Within GGA-PBE, InGa2Al3Sb6 (P31m) (-3.6% uniaxial strain along [0001]) is found to have an elastic strain energy of 12.21 meV per atom and a σ (uniaxial, tension positive) of -3.382 GPa.
Within GGA-PBE, CdSnSbBi (R3m) (on the lattice of PbSnSbBi) is found to have a ⟨dNN⟩ of 3.165 angstrom and an average nearest-neighbor distance at the 7-coordinate Cd site of 3.239 angstrom.